Calculated properties

TaAl3 (space group I4/mmm) (D022 structure, in shear on (010) along [100], other stresses relaxed) was studied in r2SCAN meta-GGA, where its relative volume change at 1.4% shear strain equals 0.0 %, its relative volume change at 3.5% shear strain equals 0.1 %, its relative volume change at 7% shear strain equals 0.6 %, its relative volume change at 10.5% shear strain equals 1.3 %, its relative volume change at 14% shear strain equals 2.2 % and its relative volume change at 17.5% shear strain equals 3.4 %.
Ru (space group P63/mmc) (in tension along [0001], other stresses relaxed) was studied in r2SCAN meta-GGA (remark: past the first instability in r2SCAN), where its dilatation at 7.5% applied strain in tension equals 4.6 %, its dilatation at 10% applied strain in tension equals 6.3 %, its dilatation at 12.5% applied strain in tension equals 8.1 %, its dilatation at 15% applied strain in tension equals 9.6 %, its dilatation at 17.5% applied strain in tension equals 11.0 % and its dilatation at 20% applied strain in tension equals 12.4 %.
LiNbO₃ (space group R3c, #161) (LiNbO3-type structure, in shear on (01-12) along [01-1-1], other stresses relaxed) was studied in r2SCAN meta-GGA, where its relative volume change at 15.8% shear strain equals 1.8 % and its relative volume change at 16.6% shear strain equals 2.1 %.
Ir (space group Fm-3m) (in compression along [111], other stresses relaxed) was studied in r2SCAN meta-GGA (remark: past the first instability in r2SCAN), where its relative volume change at 10% compressive strain equals -4.0 %, its relative volume change at 12% compressive strain equals -3.9 %, its relative volume change at 14% compressive strain equals -3.0 %, its relative volume change at 14.5% compressive strain equals -2.7 %, its relative volume change at 16% compressive strain equals -1.4 % and its relative volume change at 18% compressive strain equals 6.7 %.
Within r²SCAN+rVV10, MoS2 (space group P63/mmc) (2H polytype, in tension along [2-1-10], other stresses relaxed) is found to have a dilatation at 1% applied strain in tension of 0.6 %, a dilatation at 2.5% applied strain in tension of 1.4 %, a dilatation at 5% applied strain in tension of 2.7 %, a dilatation at 7.5% applied strain in tension of 3.9 %, a dilatation at 10% applied strain in tension of 4.9 % and a dilatation at 12.5% applied strain in tension of 5.7 %.
AlN (space group P63mc) (wurtzite structure, in shear on (0001) along [2-1-10], other stresses relaxed) was studied in r2SCAN meta-GGA, where its relative volume change at 1.4% shear strain equals 0.0 %, its relative volume change at 3.5% shear strain equals 0.0 %, its relative volume change at 7% shear strain equals 0.0 %, its relative volume change at 10.5% shear strain equals -0.1 %, its relative volume change at 14% shear strain equals -0.3 % and its relative volume change at 17.5% shear strain equals -0.5 %.
TiSi₂ (space group Fddd, #70) (C54 structure, axes b < a < c, in shear on (011) along [01-1], other stresses relaxed) was studied in r2SCAN meta-GGA, where its relative volume change at 1.4% shear strain equals 0.1 %, its relative volume change at 3.5% shear strain equals 0.4 %, its relative volume change at 7% shear strain equals 0.9 %, its relative volume change at 10.5% shear strain equals 1.7 %, its relative volume change at 14% shear strain equals 2.7 % and its relative volume change at 17.5% shear strain equals 3.9 %.
TaN (space group P6̄m2, #187) (WC-type structure, in shear on (10-10) along [-12-10], other stresses relaxed) was studied in r2SCAN meta-GGA, where its relative volume change at 21% shear strain equals 1.6 %, its relative volume change at 24.5% shear strain equals 1.9 %, its relative volume change at 28% shear strain equals 2.1 % and its relative volume change at 31.5% shear strain equals 2.1 %.